amorphous Ga-Zn oxide (Ga:Zn = 2:1), Zn atom (neighbours O at 1.93, 1.96, 2.00 and 2.02 Å; nearest metal Ga at 3.18 Å; 4.7 Å from the defect) at an O vacancy holding one H (charge 0; as H on metal; the missing O was bonded to 2 Ga and 1 Zn; nearest metals Zn at 1.7 Å, Ga at 2.1 Å, Ga at 2.5 Å, Ga at 3.0 Å and Ga at 3.2 Å) / DFT (r2SCAN) (remark: not checked against measurements; a learned potential made the glass; it may ionize in a larger cell; the isotropic part lacks core polarization; this form is never the stable one in HSE06) / isotropic ⁶⁷Zn hyperfine coupling: 13.5 MHz / principal ⁶⁷Zn hyperfine value (smallest in size): 13.1 MHz / principal ⁶⁷Zn hyperfine value (middle in size): 13.2 MHz / principal ⁶⁷Zn hyperfine value (largest in size): 14.3 MHz
amorphous gallium-zinc oxide (1:2 Ga:Zn), Zn atom (neighbours O at 1.91, 2.00 and 2.09 Å; nearest metal Zn at 2.61 Å; 2.27 Å from the defect) at an O vacancy holding one H (charge 0; as H on metal; the missing O was bonded to 1 Ga and 3 Zn; nearest metals Ga at 2.0 Å, Zn at 2.0 Å, Zn at 2.3 Å, Zn at 2.4 Å and Ga at 3.6 Å) / HSE06 on r²SCAN geometries (remark: not checked against measurements; a learned potential made the glass; the isotropic part lacks core polarization; this form is never the stable one in HSE06) / isotropic ⁶⁷Zn hyperfine coupling: 332 MHz / principal ⁶⁷Zn hyperfine value (smallest in size): 319 MHz / principal ⁶⁷Zn hyperfine value (middle in size): 320 MHz / principal ⁶⁷Zn hyperfine value (largest in size): 358 MHz